Calculated properties

r2SCAN+U predicts that the potassium yttrium plutonium oxide K₄YPu₃O₁₂ in P-1 has a magnetic moment of 0.00 μB/atom.

r²SCAN predicts that the In-Ga-Sn compound InGa₂Sn in Pmmn has a plasma frequency of 8.65 eV, an rms Fermi velocity ⟨v_F²⟩^(1/2) of 12.4 ×10⁵ m/s, a product of resistivity and mean free path of 8.63 ×10⁻¹⁶ Ω m², a minimum plasma frequency of 7.66 eV, a maximum plasma frequency of 9.82 eV and a ρλ product along the best axis of 6.77 ×10⁻¹⁶ Ω m².

r²SCAN gives the Ca-Cu-Ga compound Ca₈Cu₂Ga in Cm a mean Bader basin volume V_Bader of Ca of 20.8 Å³, a mean Bader basin volume V_Bader of Cu of 56.9 Å³ and a mean Bader basin volume V_Bader of Ga of 65.3 Å³.

r2SCAN+rVV10 gives the potassium cadmium telluride K₂Cd₃Te₄ in Pnma a shortest Cd–Te distance of 2.79 Å and a shortest K–Te distance of 3.48 Å.

r2SCAN+U shifted to the HSE06 gap predicts that CaMn2HfO6 in R3 has a zero-frequency electronic refractive index of 2.51, an optical dielectric constant of 6.32, a RI at 589 nm of 3.02, a Δn (long-wavelength limit) of 0.063, a birefringence Δn at 589 nm of 0.340 and a direct absorption onset at α = 1 μm⁻¹ of 1.89 eV.

r²SCAN gives the Cu-Ag-Au compound Cu₂AgAu₂ in P4/mbm an atomic volume of 15.6 Å^3/atom.

r²SCAN predicts that the Pt-In-Ga compound Pt₂In₂Ga in Immm has a Fermi-level density of states of 0.27 per eV per atom.

HSE gives Ba2 H2 Po1 in I4/mmm a calculated direct band gap of 2.15 eV, a calculated SOC-corrected band gap of 1.45 eV and a calculated spin-orbit-corrected direct band-gap energy of 1.46 eV.